Calculated properties

According to mTASK, Mg3Sc4Cu [P4/mmm] has a calculated bandgap energy of 0.00 eV. At the HSE06 level, the WRu2Ga(110) surface [P4/mmm] (film 4.2 angstroms in thickness) shows a calculated bandgap energy of 0.00 eV. At the PBEsol level, the MgScPd4Sn2(11-20) surface [R-3m] (film 9.1 angstroms in thickness) shows a calculated bandgap energy of 0.00 eV. At the r2SCAN level, the CdZn4S2Se3(11-20) surface [R3m] (film 4.0 angstroms in thickness) shows a calculated bandgap energy of 2.83 eV. At the HSE06 level, InGaPAs [Pmm2] shows a calculated bandgap energy of 1.11 eV. At the r2SCAN+D3(BJ) level, a sheet of Mo2ReSSe5 [Cm] (2 layers) shows a calculated bandgap energy of 0.00 eV. At the PBEsol level, CuP4 [P21/c] shows a calculated bandgap energy of 0.00 eV. At the SOGGA level, Li3PSe4 [Pmn21] shows a calculated bandgap energy of 1.85 eV. According to r2SCAN, the SrO2(100) surface [Immm] (film 10.5 angstroms in thickness) has a calculated bandgap energy of 2.13 eV. According to r2SCAN, a (100) film of Cr4Ru (about 10 Å thick ({210} on the underlying cubic axes), with W for the outermost Cr) has a calculated bandgap energy of 0.00 eV. At the v2-sregTM level, the LaPd2Sn2(010) surface [C2/m] (film 13.6 angstroms in thickness) shows a calculated bandgap energy of 0.00 eV. At the PBEsol+D3(BJ) level, AgGeSiP3 [Cm] shows a calculated bandgap energy of 0.00 eV. According to HSE06, the IrAl6Si2(10-10) surface [P-62m] (film 11.5 angstroms in thickness) has a calculated bandgap energy of 0.00 eV. At the HSE06 level, the B20 PdGa(001) surface (film 7.3 angstroms in thickness) shows a calculated bandgap energy of 0.00 eV. According to HISS, the (11-20) surface of HgZn2S3 [P3m1] (3.9 Å film) has a calculated bandgap energy of 3.55 eV. At the PBEsol level, Zr2V2Cu3AgGa8 [Fmm2] shows a calculated bandgap energy of 0.00 eV.